Simulation summary

[RPBE on r²SCAN geometries] Na-for-Hf substitution in amorphous Hf41Si11N48, average over sites (remark: not checked against measurements; a learned potential made the glass; only 2 sites gave a value; sites were chosen for an easy hop of the host's atom): migration energy for exchange with a neighbouring Hf vacancy = 0.29 eV, Q − Q_self for the vacancy hop, with Hf as the self-diffusing atom (barrier difference less binding) = -0.80 eV